Within HSEsol+SOC, CoIr2Nb (Ama2) is found to have a cell volume per atom of 13.5 Å³ per atom.